First-principles data

Formula & Case & Method & Remark & Initial-state contribution to the O 1s binding energy shift from the average over O atoms in the defect-free film [eV] & Change in the atom's initial-state O 1s binding energy on introducing the defect [eV] \\
\hline
a-InGaZnO4 (cooling rate 270 K/ps) & O atom (bonded to 2 Ga; 3.87 Å from the defect) at an O vacancy holding one H (charge +1; as H on metal; the missing O was bonded to 1 In, 1 Ga and 1 Zn; nearest metals Ga at 2.0 Å, In at 2.1 Å, Zn at 2.7 Å, In at 3.1 Å and Ga at 3.4 Å) & DFT (r2SCAN) & not checked against measurements; a learned potential made the glass; without the cell's charged background, about 0.2 eV higher per unit of positive charge; with the core hole its sign may differ & -0.33 & -0.04 \\